low-density amorphous InGaZnO4 (5.24 g/cm³), Zn atom (bonded to 4 O; 3.09 Å from the defect) at interstitial H (charge +1; as a hydroxyl; nearest metals Zn at 2.5 Å, In at 2.7 Å, Zn at 3.0 Å, Zn at 3.1 Å and Ga at 3.4 Å) by DFT (r2SCAN) (remark: not checked against measurements; a learned potential made the glass; includes a lasting rearrangement of the glass; without the cell's charged background, about 0.2 eV higher per unit of positive charge; with the core hole its sign may differ) -> Zn 1s binding energy shift in the initial-state approximation, relative to the Zn mean in the pristine film -0.30 eV, Zn 1s binding energy shift without final-state effects, relative to the same atom in the absence of the defect 0.08 eV
4H-SiC, Ti-for-Si substitution paired with a P-for-C substitution, on the quasi-cubic site of C and the quasi-cubic site of Si, net spin 0 μB at charge +1 and 1 μB at charge 0 by hybrid DFT (HSE06) (remark: such values missed their lab check) -> E(q = +1, Req of q = 0) − E(q = +1, Req of q = +1) 0.38 eV, Huang–Rhys factor in charge state +1, starting from the geometry of charge state 0 5.7, effective phonon energy ħΩ in charge state +1, along the +1/0 configuration coordinate 59 meV, E(q = 0, Req of q = +1) − E(q = 0, Req of q = 0) 0.38 eV, Huang–Rhys factor in charge state 0, starting from the geometry of charge state +1 5.8, effective phonon energy ħΩ in charge state 0, along the +1/0 configuration coordinate 58 meV
HfSiO4 (I41/amd), Y-for-Hf substitution paired with a N-for-O substitution, charge 0, spin 1, about Cs symmetry, nucleus: Hf with 7 O at 2.04 to 2.30 Å and 1 N at 2.23 Å, 2.23 Å from the atom with the most spin by r2SCAN on HSE06 geometries (remark: the isotropic part lacks core polarization) -> A_iso(¹⁷⁷Hf) -18.3 MHz, ¹⁷⁷Hf dipolar HFC A_dip (A∥ = A_iso + 2A_dip) -0.81 MHz
Ru(CH3C(CH)CHC(CH2)CH3) adsorbed on Ru(10-15) precovered with 13.3 O per nm², simulation cell of 1.35 nm² in the surface plane by rev-vdW-DF2 (remark: this method missed its lab check on clean surfaces; the layer rearranges into a higher form than its reference, and a lower one may exist; the search may have missed a lower arrangement of the layer) -> E_f [reference phases: Ru(s), CH4(g), H2(g)] 7.07 eV
α-cristobalite SiO2(101) surface with 4.9 single silanol groups per nm², band of the Si-O stretch of OH bonded to Si (the higher in wavenumber of 2 such; one mode per cell) at the reacting site after the step O-H* + Hf(MeCp)2Me(OMe) → O-Hf(MeCp)Me(OMe)* + MeCpH, lateral cell size 1.6 nm² by DFT (PBEsol) (remark: not checked against measurements; the product may have lower forms) -> integrated IR absorption intensity per cell, polarised along the surface normal 46 km/mol
glassy Ta2O5, reaction Ta-O + H2S → Ta-SH + H-O of one molecule with one Ta-O bond, for one 2.01 Å Ta–O bond chosen for its low-energy transition state, attacked Ta coordinated by 5 O, leaving O by 3 Ta, Ta–O–Ta angles 100° and 141° to that bond by r2SCAN+rVV10 (remark: a learned potential made the glass; the attacked bond doesn't fully break; the product is barely a minimum) -> zero-point energy correction to the reaction energy (relative to the free gas and the empty glass) 0.12 eV
unsaturated bond on a Si atom bonded to three other Si atoms, close to the interface of SiO2 on Si(001), model 3, 0.8 Å into the Si from interface 2, total charge 0, reaction: Si• + HCl → Si-Cl + H by LC-ωPBE (remark: one path at one site in one model; the released atom ends up bonded, not free; may include a change elsewhere in the stack; not checked against measurements) -> energy of the transition state relative to the final state 1.06 eV
an extra Ni atom in amorphous In2O3, charge +2, mean over cells by PBEsol on r2SCAN geometries (remark: not checked against measurements; a learned potential made the glass; an electronic state is unsure; charge or spin leaves the guest in some cells) -> barrier to diffuse 10 Å from its lowest-energy site 2.47 eV
an O vacancy near the interface of HfO2/SiO2 on Si(001) (model 2), 2.8 Å into the amorphous SiO2 from interface 3, the second interface of SiO2 with HfO2, at a site bonded to 2 Si, Fermi level at the VBM of Si, against O2 molecules by DFT (r2SCAN) (remark: one site in one model; the carrier is trapped on other atoms nearby; its rebonding leaves an atom further out short of a bond; the defect moves or rebonds away from this site; not converged with the cell's size; not checked against measurements) -> E_f (q = +1) 7.91 eV
adsorbed atomic O on (110)-oriented molybdenum precovered with 2.3 × 10¹⁴ EtCp ligands/cm², simulation cell of 1.75 nm² in the surface plane by optB88-vdW//rev-vdW-DF2 (remark: the same calculation in rev-vdW-DF2 missed its lab check on clean surfaces) -> energy of formation from H2O(g) and H2(g) -1.92 eV
HfO2 (Pca21), Y-for-Hf substitution paired with an Y-for-Hf substitution, charge -1, spin 1/2, about C1 symmetry, nucleus: Hf with 7 O at 2.05 to 2.21 Å, 2.15 Å from the atom with the most spin by r2SCAN on HSE06 geometries (remark: this charge is never the stable one; the electron may be partly the host's own; the isotropic part lacks core polarization) -> A_iso(¹⁷⁷Hf) -19.3 MHz, ¹⁷⁷Hf dipolar HFC A_dip (A∥ = A_iso + 2A_dip) 0.57 MHz
hydroxylated (0001) slab of hexagonal La2O3 (OH coverage: 10.0 nm⁻²), Ti atom (in C6H18N3Ti; bonded to 3 N, and to 2 O of the surface) of the adsorbed product of the step O-H* + Ti(NMe2)4 → O-Ti(NMe2)3* + HNMe2, coverage 0.83 × 10¹⁴ cm⁻² by HSE06 ΔSCF on r2SCAN+rVV10 geometries (remark: its lab check passed, but had no case like this; one of several forms of this termination; the surface is metastable, as it has a lower form; its calibration, in a metal, may not carry over; the product may have lower forms; a little less sure, as it converged slowly; less sure for a transition metal in a compound) -> BE(Ti 2p3/2) relative to E_vac of the surface prior to adsorption (single-line experimental calibration) 459.74 eV
amorphous In-Ga-Zn-O (In:Ga:Zn = 1:3:6), O atom (neighbours Ga at 1.83 Å (which has 4 O), Zn at 1.85 Å (3 O), Zn at 2.01 Å (4 O); 2.59 Å from the defect) at an O vacancy (charge 0; the missing O was bonded to 2 Ga and 1 Zn; nearest metals Ga at 1.5 Å, Ga at 1.6 Å, Zn at 2.4 Å, Ga at 3.3 Å and Zn at 3.5 Å), spectrum broadened by 1 eV, photon energies calibrated using the experimental ZnO peak by r2SCAN with half a core hole (remark: such values missed their lab check; a learned potential made the glass) -> onset energy of the oxygen K-edge NEXAFS spectrum at the 0.25 Mb level 531.81 eV, center of mass of the O K-edge XAS spectrum between 528 and 548 eV 539.06 eV, E_peak (O K-edge XAS, peak 1 of 3) 535.2 eV, position of the 2nd of 3 oxygen K-edge absorption peaks 537.6 eV, O K-edge XANES peak position (peak 3 of 3) 543.5 eV
antipolar orthorhombic Pbca Hf0.5Zr0.5O2 with cation fractions of 3.12% magnesium and 3.12% tungsten, σ = 0, single SQS configuration, Hf15Zr15MgWO64 by DFT (PBEsol) (remark: not checked against measurements) -> pseudocubic short-axis length 4.999 Å, length of the middle pseudocubic axis 5.054 Å, largest of the three pseudocubic cell lengths 5.222 Å
Cu (Fm-3m), unsupported 1.14-nm-thick nanosheet with (110) faces, made, 9 atomic layers thick, top surface covered by an ordered fluorine overlayer at 5.5 atoms nm⁻² by PBEsol on rescaled r2SCAN geometries -> N(EF) per atom of the conductor 0.328 states/(eV atom)
Gd-doped antipolar orthorhombic Pbca Hf0.5Zr0.5O2 with 12.5% Gd on the cation sites and 3.12% charge-compensating O vacancies on the O sites, epitaxially strained to the (111) plane of the polar phase at 0% biaxial strain, in its own lowest-energy orientation, single Hf14Zr14Gd4O62 SQS by HSE06 on r2SCAN+rVV10 geometries (remark: not checked against measurements; 4f levels left out) -> ΔE_HOMO relative to the polar Pca2_1 film, aligned at the anions -0.06 eV, conduction band minimum relative to that of the polar Pca21 film (aligned at the anions) -0.03 eV